DFT results

At the r²SCAN+U level, Mg3W2O10 [No. 15] shows an incompressibility of 127 GPa.

According to r²SCAN+rVV10, YInS2 [No. 166] has an incompressibility of 49 GPa.

At the DFT (r2SCAN) level, Y3Pd2 [No. 127] shows an incompressibility of 77 GPa.

According to DFT-PBEsol, La2Ce2TiN5 [Immm] has an incompressibility of 136 GPa.

According to DFT (r2SCAN), hafnium silicon telluride (HfSiTe) [No. 129] has an incompressibility of 42 GPa.

At the r²SCAN+rVV10 level, Ho2OCl3 [No. 12] shows an incompressibility of 45 GPa.

At the DFT (r2SCAN) level, BaYSc4Te8 [No. 10] shows an incompressibility of 35 GPa.

According to r²SCAN+rVV10, Cs3Ga13As10 [No. 148] has an incompressibility of 55 GPa.